Crystal & Space group & System & Theory & Remark & Strain normal to the (100) plane [%] \\
\hline
CuZnCr4O8 & No. 119 & biaxial ε∥ = +1.2%, (100) plane & PBEsol & doubtful & -1.117 \\
D022-TiGa3 & - & biaxial ε∥ = +0.8%, (100) plane & PBEsol & doubtful & -0.544 \\
stannite-type CZTS & - & biaxial ε∥ = +1.6%, (100) plane & PBE & doubtful & -1.988 \\
GeSiN2O & No. 8 & biaxial ε∥ = -1.6%, (100) plane & PBE & - & 0.789 \\